Calculated properties

* TiO2 (112) [I41/amd] on a Bi2OS2 (001) substrate: r2SCAN+rVV10 with HSE06 band edges E_v(TiO2) - E_v(Bi2OS2) -2.18 eV, E_c(TiO2) - E_c(Bi2OS2) 0.474 eV
* Sr (10-10)/Nb3Si2 (100) interface, fit 2: r2SCAN+rVV10 work per unit area to separate the interface into two free surfaces 1.80 J m-2, minimum distance across the interface d_min 3.05 Å, work function of Sr minus that of Nb3Si2 -0.740 eV